According to LDA, Y3Ag3Si2Ge (P-62m) has an electronic density of states near the Fermi level (within about 0.4 eV) of 0.209 states/eV per atom.
At the optB88-vdW level, substitutional S on the O site (SO) (site 5 of 6) in SnZnMgO4 (Cm, monoclinic) (1 in 16) (remark: doubtful: it includes the strain energy of another functional's geometry) shows a ΔE_sub of 3.3 eV.
At the GGA-PBEsol level, the (001) surface of TaPt8 (I4/mmm) (5.9 Å film) shows a calculated band gap Eg of 0.0 eV.
At the HSE06+D3(BJ) level, an atomically thin sheet of NpSeO5 (P21/m, monoclinic) (2 layers) (remark: doubtful: the result may owe much to the strain of another method's geometry) shows a calculated band gap Eg of 3.3 eV.
At the r2SCAN+D3(BJ) level, substitutional Nb on the Mo site (NbMo) in MoOCl4 (I4, tetragonal) (1 in 4) shows a net μ_spin per cell of 1 μB and a largest atomic spin magnetic moment of 0.163 μB.
According to PET-OMat-S (machine-learned potential), Pb8Se5STe2 (F222) (remark: doubtful: the cell's symmetry or starting geometry may have kept it from a lower structure) has a mixing energy relative to Pb4Se3Te and Pb4S3Te in the Fmmm structure of 3.396 meV/atom.
According to r²SCAN, the (001) surface of WTaAs3 (C2/m) (8.0 Å film) has an avg. NN distance rNN of 2.535 Å, a film thickness (nucleus to nucleus) of 6.095 Å and a shortest interatomic distance of 2.506 Å.
At the r²SCAN level, TlScK2Cl6 (R3, rhombohedral) shows an a-axis lattice constant of 7.563 Å and a cell length c of 19.15 Å.
At the r2SCAN+SOC level, substitutional Ta on the Mo site (TaMo) in Mo2MgSi2 (P4/mbm, tetragonal) (1 in 12) shows an electronic density of states near the Fermi level (within about 0.4 eV) of 0.207 states/eV per atom.
According to GGA-PBEsol, the (001) surface of AuCsTe (Pmma, orthorhombic) (14.5 Å film) has an ionization potential (IP) of 3.5 eV.
According to SOGGA, a neutral interstitial H atom (H_i) in AlPt2ScCa (I-4m2, tetragonal) (25-atom cell, from the pure elements) (remark: doubtful: it includes the strain energy of another functional's geometry) has a formation enthalpy of -0.2 eV.
At the PET-OMAD-S (machine-learned potential) level, the (110) surface of Y4CTe2 (C2/m, monoclinic) (10.9 Å film) shows a surface energy γ of 1.0 J m-2.